LiRhS2 in P-3m1 was studied in DD-r2SCANH, where its computed minimum direct energy gap equals 1.833 eV. SrPbMgO2ICl in Cm (on the lattice of SrPbCdO2ICl) was studied in mBJ, where its computed minimum direct energy gap equals 4.030 eV. AuC2N3 in Cmcm was studied in HSE06+D3, where its computed minimum direct energy gap equals 3.803 eV. Within hybrid DFT (HSE06), Cd2HgSe3 in Cc (+1.5% biaxial strain in the (001) plane, other dimensions held) is found to have a computed minimum direct energy gap of 0.832 eV, a ΔE vs. the undeformed cell of 4.173 meV/atom and an average in-plane stress (tensile positive) of 1.620 GPa.